compound; symmetry; theory; real part of the dielectric constant at a wavelength of 633 nm; ε2 at 633 nm
TcSi; P213; r²SCAN; 8.8; 20
La4 Si3; I-43d; r²SCAN; 6.2; 15
Nb1 Pd2 Pt5; I4/mmm; r²SCAN; -11; 32
As5 Ca2 Ni6; I4/mmm; r²SCAN; -1.0; 12
Ag1 Au1 Se2; C2/m; r²SCAN; 0.60; 17
Pd3 Te4; C2/m; r²SCAN; -14; 15
As2 Ba1 Pd5; Immm; r²SCAN; 2.5; 13
Sc1 Se3 Y2; Immm; r²SCAN; -4.7; 3.1
BaIn6Bi2; P4/mmm; r2SCAN+rVV10; -23; 28
C14 Laves phase ZrRe2; -; r²SCAN; -5.1; 37
Cr1 Mo3 Ta4; P4/mmm; r²SCAN; -0.58; 18
Ga1 Y2 Zn2; C2/m; r²SCAN; -4.3; 15
Al2 Hf1 Mo2; P4/mbm; r²SCAN; 13; 17
Ag2 La2 Rh1; C2/m; r²SCAN; -0.51; 15
As1 C2 Nb4 S1; P-6m2; r²SCAN; -5.1; 19
V5Al3; I4/mmm; r²SCAN; 2.4; 24
Ac1 Am1 N2; R-3m; r²SCAN; 5.4; 6.1
Ba2 Cu1 Ge4 Pt3; P-4m2; r²SCAN; -8.3; 15
Ag1 Y6 Zn5; Cmmm; r²SCAN; 0.69; 16
barium titanium selenide; Cmc21; r2SCAN+rVV10; 8.7; 9.3
B1 Nb1 V2; Cmcm; r²SCAN; 4.4; 26
La2 P1 Pd6; R-3m; r²SCAN; 5.0; 15
Ge2 S3 Sb1 Sc6; C2/m; r²SCAN; 6.4; 14
Al7 Mg1; Fm-3m; r²SCAN; -54; 44
Ga4 Mg2 Nb1; I4/mmm; r²SCAN; 3.9; 15
SrAgZn2Al; Imm2; r²SCAN; -13; 17
Ge1 S1 Y2; I41/amd; r²SCAN; 4.2; 10
Ag5 Ga2 Sr2; P4/mmm; r²SCAN; -6.6; 14
Au2 Bi4 Pd1; C2/m; r2SCAN+rVV10; -21; 17
FeRhPtCu; F-43m; r²SCAN; -3.2; 36
Cu2 Ga3 Sc1; Immm; r²SCAN; -5.9; 29
alpha-tungsten disilicide; -; r²SCAN; 23; 7.3